Simulation summary

| Compound | Symmetry | System | Functional | Remark | Result |
|---|---|---|---|---|---|
| TiSiC2 | P63mc | - | PET-OMat-S (machine-learned potential) | without LO-TO splitting | highest-frequency Γ mode without LO–TO splitting 765 cm⁻¹ |
| Ba3Ti2SnO9 | Cmmm | +1.2% uniaxial strain along [100] | rigid-ion Morse (force field) | - | E_strained − E_unstrained 1.404 meV atom⁻¹; uniaxial normal stress (compression negative) 2.806 GPa |